At the MACE-MPA-0 (machine-learned potential) level, Ga1 V5 (#10) shows a highest Γ-point phonon frequency of the simulation cell of 245.3 1/cm.

At the r²SCAN level, Zr2TeSe6 (C2/m) shows a highest Γ-point phonon frequency of the simulation cell of 244.3 1/cm.